r2SCAN shifted to the HSE06 gap run on In₄Sn₃O₁₂ (No. 2) finished: direct optical absorption onset E_onset at 1 μm⁻¹ = 3.10 eV, calculated absorption onset relative to the band gap = 0.34 eV, direct optical absorption onset E_onset at 10 μm⁻¹ = 4.12 eV, α_direct at λ = 589 nm = 0.00 per μm, ideal solar cell efficiency for a 0.5 μm thick absorber with direct absorption only = 4.0 %
r2SCAN+rVV10 shifted to the HSE06 gap run on C12H26N6O8 (P-1) finished: direct optical absorption onset E_onset at 1 μm⁻¹ = 6.67 eV, calculated absorption onset relative to the band gap = 0.09 eV, direct optical absorption onset E_onset at 10 μm⁻¹ = 7.01 eV, α_direct at λ = 589 nm = 0.00 per μm, ideal solar cell efficiency for a 0.5 μm thick absorber with direct absorption only = 0.0 %